First-principles data

Cr9Te (space group P-3m1) by r²SCAN+rVV10 => net magnetization 0.0 μB per atom
Fe3Ir3Ga2B (space group Fmm2) by r²SCAN+rVV10 => calculated E_gap 0.0 eV
Sc3Nb4FeC8 (space group R-3m) by DFT (PBEsol) => highest magnetic moment on any atom 1.38 μB, volume magnetization μ0M 0.00 T, abs((N_↑ − N_↓)/(N_↑ + N_↓)) at EF 0.00 %, E(lowest non-FM order) − E(FM) -19 meV per magnetic atom
Li2YSc6ZrV2N11 (space group Pm) by r2SCAN meta-GGA => mean atomic volume 11 A^3/atom
Hf2Mn2CoGa (space group C2/m) by r2SCAN meta-GGA => ΔEf -0.3 eV atom⁻¹
PtHf2S5 (space group P-1) by r²SCAN+rVV10 => mass density 6.64 g/cm³, formation energy with respect to competing phases 47 meV atom⁻¹, E_coh 5.80 eV atom⁻¹
LiScNb2Fe4P4 (space group Pmma) by r2SCAN meta-GGA => mass density 5.90 g/cm³, E_coh 4.97 eV atom⁻¹, electronic DOS g(EF) 0.341 per eV per atom
SrW4Ge (space group Pmma) by r2SCAN meta-GGA => mean atomic volume 20 A^3/atom
MnIr3 (space group P6_3/mmc) by r2SCAN meta-GGA => mass density 18.88 g/cm³, formation energy with respect to competing phases 54 meV atom⁻¹, E_coh 6.35 eV atom⁻¹, electronic DOS g(EF) 0.95 per eV per atom
Fe4Pt2CuGa (space group I4/mmm), (1 1 0) facet by r2SCAN meta-GGA => specific surface energy 2.0 J/m2
BaSr5As3 (space group Cmmm) by r2SCAN meta-GGA => highest magnetic moment on any atom 0.09 μB, volume magnetization μ0M 0.00 T, abs((N_↑ − N_↓)/(N_↑ + N_↓)) at EF 0.00 %
Ti3Mn3GaSi2 (space group P-62m) by DFT (PBEsol) => net magnetization 0.0 μB per atom
V4PtGa3 (space group P-4m2) by r2SCAN meta-GGA => net magnetization 0.0 μB per atom
Ca2C2Te (space group R-3m) by r2SCAN meta-GGA => mass density 3.35 g/cm³, formation energy with respect to competing phases 166 meV atom⁻¹, E_coh 5.08 eV atom⁻¹
GeSeS3 (space group R-3m) by r²SCAN+rVV10 => ΔEf 0.1 eV atom⁻¹
Cr4O7 (space group P-1) by r²SCAN+U => ΔEf -2.2 eV atom⁻¹
La2TiVO6 (space group C2/m), (1 1 1) facet by r2SCAN meta-GGA => specific surface energy 1.2 J/m2
MnFe3Al8 (space group P42/mnm) by r2SCAN meta-GGA => B0 122 GPa
CuO (space group P4_2/mmc) by r²SCAN+rVV10 => mass density 6.20 g/cm³, E_coh 4.28 eV atom⁻¹; vs experiment: CuO (C2/c): cohesive energy 744.8 kJ/mol (298.15 K, atomisation enthalpy at 298 K); CuO (tenorite, C2/c): density 6450 kg/m³
Zr2Pt2GeSi (space group P21/m) by r²SCAN+D4 => elastic shear modulus 100 GPa, elastic modulus 256 GPa
CaTi2VN4 (space group P2/c) by r2SCAN meta-GGA => B0 223 GPa
BaZrSe3 (space group Pnma) by a fit to the RPA's screening (on r²SCAN's bands) => range-separation parameter μ 1.24 Å⁻¹
Mg3MnRu3Sb3O20 (space group Cmm2) by r2SCAN meta-GGA => mass density 5.77 g/cm³, formation energy with respect to competing phases 28 meV atom⁻¹, E_coh 4.80 eV atom⁻¹
LiGaI4 (space group P2_1/c) by r²SCAN+rVV10 => B0 12 GPa
Ti3BO (space group R-3m) by r2SCAN meta-GGA => mean atomic volume 12 A^3/atom
MnCoB (space group Pnma), (1 1 0) facet by r2SCAN meta-GGA => workfunction 4.2 eV
Cu2IrO5 (space group P-3m1) by r2SCAN meta-GGA => ΔEf -0.5 eV atom⁻¹
MnGaSi (space group P4/nmm) by r2SCAN meta-GGA => mean atomic volume 14 A^3/atom
AlHfVO6 (space group P2_1/m) by r2SCAN meta-GGA => mass density 5.42 g/cm³, formation energy with respect to competing phases 79 meV atom⁻¹, E_coh 6.61 eV atom⁻¹
TaMnSi2 (space group P2_1/m), spin polarisation off by r2SCAN meta-GGA => mass density 8.52 g/cm³, E_coh 5.27 eV atom⁻¹, electronic DOS g(EF) 0.311 per eV per atom
YPdRuO5 (space group Pbam) by r2SCAN meta-GGA => mass density 6.58 g/cm³, formation energy with respect to competing phases 58 meV atom⁻¹, E_coh 5.41 eV atom⁻¹, electronic DOS g(EF) 0.11 per eV per atom
Zr3Co3NiSn3 (space group P3m1), double counting: fixed, bands: r2scan, kelvin: 600 by r²SCAN+DMFT at 600 K with a fixed double counting, paramagnetic => band gap of the paramagnetic state from DMFT 0.0 eV, maximum persistent local magnetic moment along one axis in the paramagnetic state (DMFT) 0.77 μB, largest instantaneous local magnetic moment along one axis from DMFT 1.50 μB